First-principles data

crystal; space group; experiment; method; remark; formation energy from the elements [eV atom⁻¹]
ScV2B6; P63/mmc; -; AM05; -; -0.84
Be2HgZnSeTe3; Pmm2; -; DFT (LDA); -; -0.35
MgAuBi; P63/mmc; -; DFT-r2SCAN; -; -0.06
HfFeHg₄; F4̄3m; -; DFT-r2SCAN; -; 0.58
A15 Nb₃Ir; -; -; MACE-MPA-0 (machine-learned potential); -; -0.42
VPt₂Se₅Te; P3m1; -; r²SCAN+rVV10; -; -0.50
CdCrRh₂; P4/mmm; -; r²SCAN-L; -; -0.05
MgCd₇SeTe₇; Pmm2; -; DFT-HSE06; -; -0.67
MgGeIn₂Ga₂O₈; Cm; -; BLYP; doubtful: it includes the strain energy of another functional's geometry; -1.61
Cd3N2; P-3m1; Cd3N2 (Sc2O3 type, Ia-3): formation enthalpy 38.6 kcal/mol (298 K); DFT-HSE06; doubtful: it includes the strain energy of another functional's geometry; 0.73
Al4N3P; Cm; -; WC; doubtful: it includes the strain energy of another functional's geometry; -1.00
Nb₂WSi₃C₆; P3m1; -; DFT-PBEsol; -; 0.14
Ca₂Ni₃As; R3̄m; -; DFT-HSE06; doubtful: it includes the strain energy of another functional's geometry; -0.38
BaSrCaLaTe4; P2/m; -; DFT (LDA); -; -1.70
Nb₂Co₃NiSi₄; P4̄m2; -; vdW-DF-cx; doubtful: it includes the strain energy of another functional's geometry; -0.56
RhCo₅; P6̄2m; -; DFT-r2SCAN; -; 0.00